Calculated properties

With r²SCAN, we obtain for the (001) surface of Sr2Pb (space group Pnma) (20.2 Å film) an E_vac − E_CBM of 2.46 eV.

Calculations on a (010) slab of C1 Si6 Sn1 (space group #8) (5.5-Å-thick slab) with LDA yield an E_vac − E_CBM of 4.95 eV.

Calculations on a (001) slab of Ag1 Rb1 S3 (space group #15) (14.0-Å-thick slab) with r²SCAN yield an E_vac − E_CBM of 3.09 eV.

Calculations on a (100) slab of Cr1 Li2 Na1 O4 (space group #121) (10.0-Å-thick slab) with r²SCAN yield an E_vac − E_CBM of 4.47 eV.

Calculations on a (112̄0) slab of Cd1 Eu1 Pb1 (space group #186) (5.0-Å-thick slab) with HSE06 (remark: doubtful) yield an E_vac − E_CBM of 3.25 eV.

With MS-B86bl, we obtain for a (100) slab of Al3 As3 Ga2 Sb2 (space group #44) (6.2-Å-thick slab) an E_vac − E_CBM of 4.78 eV.

Calculations on a (112̄0) slab of Hg3 Mg1 Se1 Te3 (space group #160) (4.5-Å-thick slab) with WC yield an E_vac − E_CBM of 3.57 eV.

Calculations on a 2D sheet of Br4 In1 O1 Ta1 (space group #5) (4L) with rVV10 yield an E_vac − E_CBM of 5.24 eV.

With r²SCAN+rVV10, we obtain for the (110) surface of zinc-blende BP (space group F-43m) (9.6 Å film) an E_vac − E_CBM of 5.07 eV.

Calculations on a (100) slab of Ca2 O4 Zr1 (space group #55) (14.2-Å-thick slab) with rVV10 yield an E_vac − E_CBM of 3.55 eV.

With AM05, we obtain for a (010) slab of Ag1 Sc1 Sr1 Te3 (space group #11) (8.5-Å-thick slab) an E_vac − E_CBM of 3.44 eV.

Calculations on a 2D sheet of S5 Se1 Sn3 (space group #157) (2L) with rVV10 (remark: doubtful) yield an E_vac − E_CBM of 5.42 eV.

Calculations on a (001) slab of I5 Na4 Tl1 (space group #71) (11.5-Å-thick slab) with r²SCAN yield an E_vac − E_CBM of 1.93 eV.

Calculations on a 2D sheet of Hf4 S5 Se1 Te2 (space group #6) (1L nanosheet) with HSE06+D3 yield an E_vac − E_CBM of 4.74 eV.

With HSE06, we obtain for a (110) slab of Au1 O1 P2 Y2 (space group #12) (11.5-Å-thick slab) an E_vac − E_CBM of 2.82 eV.

With HSE06+D3(BJ), we obtain for a (010) slab of C1 La1 O1 (space group #12) (4.0-Å-thick slab) an E_vac − E_CBM of 1.08 eV.

Calculations on the (100) surface of Cs2CuAuCl6 (space group I4/mmm) (3.6 Å film) with r²SCAN yield an E_vac − E_CBM of 5.04 eV.

With LDA, we obtain for the (010) surface of La2YIn3Te6 (space group C2/m) (13.3 Å film) an E_vac − E_CBM of 3.44 eV.

Calculations on a (010) slab of Ca1 Rb2 S4 Zn2 (space group #12) (7.9-Å-thick slab) with mBEEF yield an E_vac − E_CBM of 2.59 eV.

With HSE03, we obtain for a (010) slab of Au1 La1 S2 (space group #12) (11.5-Å-thick slab) an E_vac − E_CBM of 3.26 eV.

Calculations on a (110) slab of Mg2 O7 V2 (space group #12) (10.1-Å-thick slab) with PBEsol yield an E_vac − E_CBM of 4.64 eV.

Calculations on a 2D sheet of Ga1 In1 S1 Te1 with HSE06 (remark: doubtful) yield an E_vac − E_CBM of 4.69 eV.

Calculations on a (001) slab of Li1 O6 Si2 Ti1 (space group #15) (5.0-Å-thick slab) with HSE12 yield an E_vac − E_CBM of 4.01 eV.

Calculations on silver replacing manganese in a sheet of Ca2 I6 Mn1 (sublattice concentration 1/4) with HSE06 (remark: doubtful: the cell's symmetry or starting geometry may have kept it from a lower structure) yield an E_vac − E_CBM of 6.42 eV.

Calculations on a (110) slab of perite PbBiO₂Cl (10.2-Å-thick slab) with OFR2 yield an E_vac − E_CBM of 2.87 eV.

With LAK, we obtain for a 2D sheet of Ga2 In2 S3 Se1 (remark: doubtful) an E_vac − E_CBM of 3.94 eV.

With HSE06, we obtain for a (112̄0) slab of F6 Pd1 Zn1 (space group #148) (5.0-Å-thick slab) an E_vac − E_CBM of 6.47 eV.

With TASK, we obtain for a 2D sheet of At2 Cd1 an E_vac − E_CBM of 3.14 eV.

Calculations on a (010) slab of Cu2 S3 Si1 (space group #44) (10.8-Å-thick slab) with HSE06 yield an E_vac − E_CBM of 3.98 eV.

With HSE06, we obtain for a (112̄0) slab of Cl1 O3 Tl1 (space group #160) (8.9-Å-thick slab) an E_vac − E_CBM of 1.99 eV.

Calculations on bromine replacing iodine (next to 1 Bi, 4 I, 4 O and 4 Y) in a sheet of Bi1 I2 O2 Y1 (sublattice concentration 1/8) with PBEsol (remark: doubtful) yield an E_vac − E_CBM of 4.20 eV.

With optB86b-vdW, we obtain for a (010) slab of Ge1 O4 Sr2 (space group #70) (7.8-Å-thick slab) an E_vac − E_CBM of 3.14 eV.